Calculated properties

formula, case, method, remark, result
nitrided SiO2 on Si0.75Ge0.25(110) strained to Si, "model's 2 Si atoms bonded to two Si, one Ge and one H in the Si0.75Ge0.25 in a stack", PBEsol on HSE06 geometries, atoms' shifts narrowly missed their lab check; one small model of the interface; the frozen core made Si's shifts 12% too large in test molecules, "average initial-state silicon 2p core-level binding energy shift with respect to the mean line position within the Si₀.₇₅Ge₀.₂₅ -0.32 eV; lowest initial-state Si 2p BE shift with respect to the average line position in the Si₀.₇₅Ge₀.₂₅ interior -0.38 eV; max ΔBE(Si 2p), initial state only, vs. the mean line inside the Si₀.₇₅Ge₀.₂₅ -0.27 eV"
SiO₂/Si(111) stack, model's 121 Si atoms bonded to four Si in the Si in a stack, PBEsol on HSE06 geometries, atoms' shifts narrowly missed their lab check; one small model of the interface; the frozen core made Si's shifts 12% too large in test molecules, "mean initial-state Si 2p binding energy shift relative to the average in the Si interior -0.06 eV; minimum Si 2p binding energy shift without final-state screening, measured from the average line inside the silicon -0.55 eV; upper end of the range of initial-state Si 2p BE shifts from the mean line inside the Si 0.23 eV"
SiO2 on the polar faces of 4H-SiC (model 4), model's 23 Si atoms bonded to four O in the amorphous SiO2 in a stack, PBEsol on HSE06 geometries, atoms' shifts narrowly missed their lab check; one small model of the interface; the frozen core made Si's shifts 12% too large in test molecules; includes this model's interface dipole, mean initial-state Si 2p binding-energy shift (relative to the mean line inside the 4H-SiC) 1.08 eV; lowest initial-state Si 2p binding-energy shift (relative to the mean line inside the 4H-SiC) 0.77 eV; highest initial-state Si 2p binding-energy shift (relative to the mean line inside the 4H-SiC) 1.53 eV
SiO₂/relaxed Si₀.₂₅Ge₀.₇₅(001), "model's 2 Si atoms bonded to two O, one Ge and one Si in the Si0.25Ge0.75 in a stack", PBEsol on HSE06 geometries, atoms' shifts narrowly missed their lab check; one small model of the interface; the alloy is an ordered stand-in; the frozen core made Si's shifts 12% too large in test molecules, "average initial-state silicon 2p core-level binding energy shift with respect to the mean line position within the Si₀.₂₅Ge₀.₇₅ 0.77 eV; lowest initial-state Si 2p BE shift with respect to the average line position in the Si₀.₂₅Ge₀.₇₅ interior 0.49 eV; max ΔBE(Si 2p), initial state only, vs. the mean line inside the Si₀.₂₅Ge₀.₇₅ 1.04 eV"